First-principles data

Q: What does r2SCAN+rVV10 give for the (100) surface of NiGeSb in P21/c (no spin)?
A: The work function Φ is 4.77 eV.

Task: estimate the r2SCAN+rVV10 result for orthorhombic LaAsS in #62.
Answer: G 50 GPa and Young's modulus 124 GPa

Q: What does r2SCAN+rVV10 give for CaMgBi in P4/nmm?
A: The theoretical E_gap is 0.00 eV.

Q: What does DFT (r2SCAN) give for Na2Te2O5 in C2/c?
A: The ρ_calc is 4.63 g/cm³, the formation energy ΔE_cp relative to the most competing phases is -2 meV/atom and the atomisation energy per atom is 3.77 eV/atom.
Experimentally, Na2Te2O5 (amorphous) has a density of 4.2 g/cm³.